With r2SCAN meta-GGA, we obtain for Nb$_3$TaZn$_8$ [No. 156] an elastic tensor component C$_{11}$ of 287 GPa, an elastic tensor component C$_{12}$ of 86.5 GPa, an elastic tensor component C$_{13}$ of 96.5 GPa, an elastic tensor component C$_{33}$ of 291 GPa, an elastic tensor component C$_{44}$ of 91.3 GPa and an elastic tensor component C$_{14}$ of 0.5 GPa.
With r2SCAN meta-GGA, we obtain for Mg2Pd2Si3 [C2/m] an elastic tensor component C$_{46}$ of -1.1 GPa.